DFT results

According to DFT (r2SCAN), Zr2NbPt in Ama2 has a CIE L* of 86, an a* value of -1, a CIELAB b* (+ yellow, − blue) of 3 and a C* of 4.
According to DFT (r2SCAN), Y5Sc4Ga4 in I4/m, #87 has an avg. spin mag. moment per Sc (own + induced) of 0.12 μ_B.
At the r²SCAN+U level, GdCrSO6 in P-31c shows an in-plane (ab) electron effective mass of 12 m_0 and an electron effective mass me* along the c direction of 3.2 m_0.
According to r²SCAN+rVV10, ScCl3·6H2O in P21/c, #14 has an electron effective mass of 50.00 m_0.